With HSE06, we obtain for LaSeH (space group P6̄m2, hexagonal) a formation energy per atom of -1.72 eV atom⁻¹.

With PBEsol, we obtain for Eu₂SnSeTe₂ (space group Immm, orthorhombic) a volume of 30.7 A^3/atom.

With PET-MAD-S 1.6 (machine-learned potential), we obtain for HfSn₂TiS₈ (space group C2/m, monoclinic) ((001) in-plane biaxial strain of +3.6%, no out-of-plane cell relaxation) a strain-induced change in total energy of 20.16 meV per atom and an average in-plane normal stress (+ tensile, − compressive) of 3.674 GPa.

Calculations on PbSiP₂ (space group P3m1, trigonal) ((0001) in-plane biaxial strain of -4.5%, no out-of-plane cell relaxation) with rev-vdW-DF2 yield a nearest-neighbor distance averaged over all atoms of 2.345 angstrom, a minimum distance from Pb to its nearest neighbors of 2.640 angstrom and a largest Pb–ligand distance in the first coordination shell of 2.640 angstrom.

Calculations on Cd₆S₅Te (space group R3, rhombohedral) (+0.5% uniaxial strain parallel to [11̄00]) with PBEsol yield an effective mass of electrons of 0.10 m_0.

Calculations on Na₂ZnSiSe₄ (space group I4̄, tetragonal) (6 GPa) with HSE06 yield a calculated lowest direct bandgap of 3.288 eV and a harmonic mean of the directional hole effective masses of 0.471 m_0.

Calculations on Sr₃ZrFe₂O₉ (space group P4/mmm, tetragonal) with r2SCAN yield a mass density of 5.441 g/cm3, a nearest-neighbor distance averaged over all atoms of 2.093 angstrom, a lattice parameter along the a axis of 3.995 angstrom, a cell length c of 11.66 angstrom and a mean distance between the zirconium site and the 6 closest atoms of 2.035 angstrom.

With HSE06, we obtain for HgGeSe (space group P3m1, trigonal) (remark: doubtful: it includes the strain energy of another functional's geometry) a formation energy per atom of -0.06 eV atom⁻¹.

With HSE06, we obtain for PbMn₂F₆ (space group P3̄1m, trigonal) a lattice parameter along the a axis of 5.612 angstrom, a cell length c of 5.202 angstrom, a mass density of 5.044 g/cm3 and a nearest-neighbor distance averaged over all atoms of 2.168 angstrom.

Calculations on NiAl₂ (space group Fm3̄m, cubic) (same cell size and shape as NiSi₂) with LDA yield a D(E) averaged from about 0.2 eV below to about 0.2 eV above EF of 0.383 states/eV per atom, a mean carrier speed at the Fermi energy of 9.589 10⁵ m/s and a largest local spin magnetic moment μ_spin of 0.000 μ_B.

With PBEsol, we obtain for CoAu₃In₃Sn (space group Pmm2, orthorhombic) (ferromagnetic configuration) a magnetic moment of 0.09 μB/atom.

With PET-MAD-S 1.6 (machine-learned potential), we obtain for In6P4AsSb (space group P3m1) (-1% biaxial strain in the (0001) plane) a volume of 27.1 A^3/atom.